Computed values

* previously bare (111) facet of bixbyite-phase In2O3 on which O atoms at an areal density of 0.6 nm⁻² have each been replaced with 2 Br, surface area of 1.78 nm² per cell: HSE06//r2SCAN+rVV10 ΔE_vac vs. the unmodified surface (referenced to the potential deep in the slab) 0.26 eV
* hydroxylated monoclinic HfO2(-111), with 2.3 terminal OH and 2.3 bridging OH per nm², after replacing 3.1 OH per nm² by Cl, 1.31 nm² cell: rev-vdW-DF2//r2SCAN+rVV10 ΔE_vac vs. the unmodified surface (referenced to the potential deep in the slab) 0.55 eV
* Cl-adsorbed InP(110) (θ = 5.4 Cl/nm², initially adsorbate-free surface), surface area of 1.47 nm² per cell: RPBE//r2SCAN+rVV10 (remark: a rebuilt layer, which a real surface needn't reach; r2SCAN+rVV10 missed its lab check on level shifts) ΔE_vac vs. the unmodified surface (referenced to the potential deep in the slab) 1.50 eV
* H-terminated Si(111) (one H per top Si atom) with 0.9 H per nm² replaced by Cl, surface area of 1.15 nm² per cell: HSE06//r2SCAN+rVV10 (remark: r2SCAN+rVV10 missed its lab check on level shifts) ΔE_vac vs. the unmodified surface (referenced to the potential deep in the slab) 0.22 eV
* F-covered Ge(100) at 1.6 F atoms/nm², starting from the clean p(2×2) buckled-dimer surface, surface area of 1.28 nm² per cell: r2SCAN+rVV10 (remark: this method missed its lab check on level shifts) ΔE_vac vs. the unmodified surface (referenced to the potential deep in the slab) 0.57 eV
* Si0.5Ge0.5(100), with OH on each dimer's Si and H on its Ge, on alternate sides of the row, after replacing 0.8 OH per nm² by F, 1.23 nm² cell: r2SCAN+rVV10 (remark: one random arrangement of the alloy; this method missed its lab check on level shifts) ΔE_vac vs. the unmodified surface (referenced to the potential deep in the slab) 0.22 eV
* Cl-doped monolayer MoS2, Cl substituting for S at 11.5 nm⁻², surface area of 1.40 nm² per cell: RPBE//r2SCAN+rVV10 ΔE_vac vs. the unmodified surface (referenced to the potential deep in the slab) -1.17 eV
* initially bare α-quartz SiO2(0001), closed by siloxane bridges, after replacing 0.7 O per nm² by 2 F each, 1.44 nm² cell: rev-vdW-DF2//r2SCAN+rVV10 ΔE_vac vs. the unmodified surface (referenced to the potential deep in the slab) 0.05 eV
* a rearranged form of amorphous Si3N4 with NH2 and NH, after replacing 1.7 NH2 per nm² by Br, 1.16 nm² cell: HSE06//r2SCAN+rVV10 (remark: one patch of a glass that a learned potential made) ΔE_vac vs. the unmodified surface (referenced to the potential deep in the slab) 0.62 eV
* GaN(0001) surface with 3/4 ML OH and 1/4 ML H2O atop Ga, after substitution of Br for 2.9 OH per nm², surface area of 1.05 nm² per cell: RPBE//r2SCAN+rVV10 (remark: a rebuilt layer, which a real surface needn't reach; the polar slab has an unscreened field; the starting surface has a lower form) ΔE_vac vs. the unmodified surface (referenced to the potential deep in the slab) 0.47 eV
* initially clean AlN(10-10) with 1.1 adsorbed HF molecules per nm², surface area of 0.93 nm² per cell: rev-vdW-DF2//r2SCAN+rVV10 ΔE_vac vs. the unmodified surface (referenced to the potential deep in the slab) 0.43 eV
* hydroxylated anatase TiO2(001), with 4.7 terminal OH per nm², after replacing 0.8 OH per nm² by Cl, 1.28 nm² cell: HSE06//r2SCAN+rVV10 (remark: a rebuilt layer, which a real surface needn't reach) ΔE_vac vs. the unmodified surface (referenced to the potential deep in the slab) 0.29 eV
* HF-dosed hydroxylated m-ZrO2(-111), 4.5 bridging OH/nm² before dosing and 3.0 HF/nm² adsorbed, surface area of 1.33 nm² per cell: rev-vdW-DF2//r2SCAN+rVV10 (remark: a rebuilt layer, which a real surface needn't reach) ΔE_vac vs. the unmodified surface (referenced to the potential deep in the slab) 0.50 eV
* hydroxylated α-Al2O3(0001) (15.3 μ-OH nm⁻²) after F-for-OH substitution at 0.7 nm⁻², surface area of 1.37 nm² per cell: r2SCAN+rVV10 ΔE_vac vs. the unmodified surface (referenced to the potential deep in the slab) 0.14 eV
* initially bare rutile SnO2(110), after replacing 3.1 O per nm² by 2 Cl each, 1.29 nm² cell: r2SCAN+rVV10 (remark: sensitive to the slab's thickness) ΔE_vac vs. the unmodified surface (referenced to the potential deep in the slab) 0.39 eV